RbTl₃Cr₂Cl₉ in No. 164 by r²SCAN+U+rVV10 → heat of formation -1.38 eV atom⁻¹